| compound | symmetry | functional | isotropic aggregate V_P [km/s] | polycrystalline transverse sound velocity [km/s] | Debye temperature derived from elastic moduli [K] |
|---|---|---|---|---|---|
| Al2InGa2As5 | No. 8 | PET-OMAD-S (machine-learned potential) | 4.712 | 2.627 | 302.7 |